Computed values

We ran MACE-MPA-0 (machine-learned potential) on Y2Pt4AgAl3 in P-4m2 and found that its C44 is 29.30 GPa and its Poisson's ratio νH in the Hill approximation is 0.396.
When FePt2Ni in C2/m is calculated with MACE-MPA-0 (machine-learned potential), the C44 is 113.9 GPa, the Poisson's ratio νH in the Hill approximation is 0.316, the longitudinal sound velocity vl (polycrystalline) is 4.721 km s⁻¹, the polycrystalline shear wave velocity is 2.449 km s⁻¹ and the Debye temperature from elastic constants is 340.3 K.